Simulation summary

When ZrHf2Ge3N8 (P1) is calculated with PBEsol, the average electron effective mass is 1.30 mₑ. We ran PBEsol on NbTaLuLaO8 (P2) and found that its average electron effective mass is 2.29 mₑ.